DFT results

PBEsol on HSE06 geometries gives a Co dopant on a Si site (Co_Si) in sinoite (disilicon dinitride oxide) (charge 0, spin 5/2, about C1 symmetry, nucleus: N with 2 Si at 1.71 to 1.72 Å and 1 Co at 1.84 Å, 1.84 Å from the atom with the most spin) (remark: the sign means little, as η is near 1) a ¹⁴N nuclear quadrupole coupling constant of 0.22 MHz.
r²SCAN on HSE06 geometries predicts that an In dopant on a Ga site neighboring a Zn dopant on a Ga site (In_Ga–Zn_Ga) in gallium(III) nitride (charge 0, spin 1/2, about Cs symmetry, nucleus: N with 2 Ga at 1.91 Å, 1 Zn at 1.98 Å and 1 In at 2.12 Å, 3.16 Å from the atom with the most spin) has a ¹⁴N nuclear quadrupole coupling constant of 0.84 MHz and a Voronoi spin population of the atom of 0.126 electrons.
DD-PBE0 on HSE06 geometries gives Mg on Al's site next to Zn on Al's site in wurtzite AlN (P63mc) (charge -1, spin 1/2, about Cs symmetry, nucleus: N with 4 Al at 1.88 to 1.90 Å, 2.95 Å from the atom with the most spin, mean of 2 alike) (remark: the sign means little, as η is near 1) a ¹⁴N nuclear quadrupole coupling constant of 0.10 MHz.
r²SCAN on HSE06 geometries predicts that N on the B site neighboring N on the B site (N_B–N_B) in h-boron nitride (#194) (at the measured lattice, charge -1, spin 1/2, about C1 symmetry, nucleus: N with 2 B at 1.42 to 1.44 Å and 1 N at 1.46 Å, 4.13 Å from the atom with the most spin) (remark: a lower, rearranged state exists) has a ¹⁴N nuclear quadrupole coupling constant of 4.26 MHz and a Voronoi spin population of the atom of 0.016 electrons.